Calculated properties

monoclinic CsRb2InBr4 (space group P2/m), ε_[010] = +3.6%, uniaxial by DD-r2SCANH → theoretical VBM–CBM gap 5.31 eV
monoclinic AuPbCl3 (space group Pm) by DFT-HSE06 → theoretical smallest valence-to-conduction band gap at the same k-point 4.381 eV
Ga2Al2BAs5 (space group R3m), +0.5% biaxial strain in the (10-10) plane by DFT-HSE06 → volume 21.2 A^3/atom
LiZrNO (space group P-6m2) by MACE-MPA-0 (machine-learned potential) → volume 12.5 A^3/atom
trigonal HfNi2As2 (space group P-3m1) by vdW-DF3-opt2 → volume 15.9 A^3/atom
tetragonal LaRh2P2 (space group I4/mmm) by DFT-PBEsol → formation energy -1.14 eV/atom
monoclinic RbK3N4F2 (space group Cm), pressurized to 10 GPa by DFT-HSE06 → theoretical VBM–CBM gap 0.00 eV
monoclinic Zn3N2 (space group C2/m) by DFT-PBEsol → volume 10.9 A^3/atom
tetragonal TaCr7 (space group I4/mmm) by PET-OMat-S (machine-learned potential) → formation energy 0.05 eV/atom
monoclinic KRbNa2ZrTe4 (space group P2) by SevenNet-l3i5 (machine-learned potential) → volume 46.4 A^3/atom
tetragonal InAl2P2As (space group I-4m2), under biaxial strain of -3% in the (110) plane by DFT-HSE06 → theoretical smallest valence-to-conduction band gap at the same k-point 2.277 eV, strain-induced change in total energy 16.14 meV atom⁻¹, mean biaxial stress (tension positive) -3.872 GPa
La4Zr (space group R-3m), at 2 GPa by optB88-vdW → volume 32.5 A^3/atom